First-principles data

Crystal; Symmetry; System; Theory; Remark; Result; experiment
Cd2InSbO6; R3; Li substituting for Cd (3-fold site), 1 in 6; DFT (r2SCAN); doubtful: the moment doesn't fit the electron count, so bands are partly filled on this k-mesh; "net μ_spin per cell 0.864 μ_B; maximum local spin moment 0.119 μ_B"; -
(110) tetragonal CdSn₃Te₄ surface; P4/mmm; 12.4 Å thin film; HISS; doubtful; calculated bandgap 0.36 eV; CdSn3Te4 (rock salt, Fm-3m): optical gap 0.8 eV (film, 298 K, direct, approximate, optical transmission)
CaLaBi6; P4/mmm; neutral Bi vacancy (next to 8 Bi and 4 La), 32-atom cell; DFT (LDA); -; average DOS within approximately ±0.4 eV of the Fermi level 0.574 states/eV per atom; -
Pt5Al; Cmmm; Ni substituting for Pt (site 1 of 3), 1 in 30; HISS; -; "average DOS within approximately ±0.4 eV of the Fermi level 0.411 states/eV per atom; spin polarization near EF -0.82 %; net μ_spin per cell 6.19 μ_B; maximum local spin moment 0.952 μ_B"; -
triclinic ZnBiO₃; P1̄; -; DSH+SOC; -; calculated electronic gap between occupied and empty levels 2.587 eV; -
stannite Cu₂ZnSnS₄; -; substitutional Hf impurity at the Zn site, 1-in-4 replacement; DFT (PBEsol); -; substitution energy -0.51 eV; -
tetragonal Ba₄Hf₃S₁₀; I4/mmm; substitutional Bi impurity at the Hf site (site 2 of 2), 1-in-6 replacement; PET-OMat-S (machine-learned potential); -; substitution energy 5.22 eV; -
(100) monoclinic Ga₂Al₅N₇ surface; C2/m; 9.1 Å thin film; DFT (r2SCAN); doubtful: the cells may differ in a second way, such as a distortion that only some of them made, so their differences needn't come from the stated change; surface energy σ 1.54 J m⁻²; -
cubic Y₆In₂CO; Fm3̄m; neutral C self-interstitial, 30-atom supercell; DFT (PBEsol); -; average DOS within approximately ±0.4 eV of the Fermi level 0.394 states/eV per atom; -
Ca4MgTe5; R-3m; (11-20) surface, 4.4 Å film; hybrid DFT (HSE06); -; calculated direct band gap 2.862 eV; -
trigonal Nb₃V₄Sn₂; P3̄m1; neutral Nb-on-vanadium antisite (next to 1 V), vs. pure elements, 36 atoms/cell; DFT (PBEsol); -; formation enthalpy 0.25 eV; -
MgZrTa2O8; P2; neutral O vacancy (site 1 of 4), 24-atom cell, from the pure elements; hybrid DFT (HSE06); doubtful: it includes the strain energy of another functional's geometry; formation enthalpy 6.83 eV; -
(110) orthorhombic InAl₂As₃ surface; Cmc2₁; 12.3 Å thin film; SevenNet-0 (machine-learned potential); -; surface energy σ 0.46 J m⁻²; -
(112̄0) rhombohedral Sc₂AsS surface; R3̄m; 9.3 Å thin film; MS1; -; average DOS within approximately ±0.2 eV of the Fermi level 0.481 states/eV per atom; -
trigonal Cs₃RbK₂Sb₂; P3m1; -; DFT (r2SCAN); -; "C33 21.27 GPa; C44 4.75 GPa; Poisson's ratio νH in the Hill approximation 0.269; longitudinal sound speed in the polycrystalline material 2.407 km s⁻¹; transverse wave speed cT in a polycrystalline solid 1.354 km s⁻¹; Debye temperature (elastic) 121.7 K"; -
CaF2-type NiSi₂; -; substitutional Re impurity at the Si site, 1-in-32 replacement; PET-OMat-S (machine-learned potential); -; substitution energy 1.13 eV; -
(101) tetragonal CoIn₂ surface; I4/mcm; 8.4 Å thin film; TASK; -; average DOS within approximately ±0.2 eV of the Fermi level 0.753 states/eV per atom; -
V4ZnC2S; P-6m2; neutral Zn vacancy, 32-atom cell; HISS; -; average DOS within approximately ±0.4 eV of the Fermi level 0.417 states/eV per atom; -
(110) cubic Y₂IrNi surface; Fm3̄m; 11.9 Å thin film; DFT (LDA); doubtful: it includes the strain energy of another functional's geometry; surface energy σ 1.43 J m⁻²; -
cubic LiBa₂RuO₆; Fm3̄m; -; SevenNet-0 (machine-learned potential); -; volume per atom 13.6 A^3/atom; -
La2Cu3AuAs4; C222; Mn substituting for Cu (4-fold site), 1 in 9; DFT (r2SCAN); -; "average DOS within approximately ±0.4 eV of the Fermi level 0.277 states/eV per atom; spin polarization near EF -21.66 %; net μ_spin per cell 4.436 μ_B; maximum local spin moment 4.089 μ_B"; -
tetragonal K₂VFCl₄; P4/mmm; neutral vacant vanadium site, vs. pure elements, 32 atoms/cell; vdW-DF-cx; doubtful: it includes the strain energy of another functional's geometry; formation enthalpy 5.18 eV; -
(100) melilite-type Be₂Pr₂GeO₇ surface; -; 3.8 Å thin film; PBEsol+U+SOC; not the ground state; ionization energy 5.64 eV; -
ScHfIrRh; F-43m; Ag substituting for Rh, 1 in 8; hybrid DFT (HSE06); -; average DOS within approximately ±0.4 eV of the Fermi level 0.460 states/eV per atom; -
rhombohedral Hf₂PSe₂; R3̄m; ultrathin sheet, N = 3 layers; DFT (LDA); -; average DOS within approximately ±0.2 eV of the Fermi level 0.308 states/eV per atom; -
Zr6PS9Te2; -; sheet, far pair; hybrid DFT (HSE06); -; electron affinity χ 4.82 eV; -
monoclinic KMnCl₃; P2₁/m; -; MACE-MPA-0 (machine-learned potential); not the ground state; ΔHf -1.58 eV/atom; KMnCl3 (phase not stated): formation enthalpy -223.4 kcal/mol (298 K, solution calorimetry)
(010) orthorhombic YIrSi surface; Pnma; 6.3 Å thin film; DFT (r2SCAN); -; workfunction 4.01 eV; -
Hf2TiS4Se2; C2/m; sheet, 2 layers; rev-vdW-DF2; -; electron affinity χ 5.66 eV; -
V3Ni; Pm-3n; Pb substituting for Ni, 1 in 8; PET-OMat-S (machine-learned potential); -; substitution energy 2.25 eV; -
monoclinic PbCd₂Se₃; C2/c; -; DFT (PBEsol); -; ΔHf -0.49 eV/atom; -
(112̄0) hexagonal TaCrB₄ surface; P6/mmm; 9.2 Å thin film; TM; -; magnetization M 0.16 μ_B/atom; -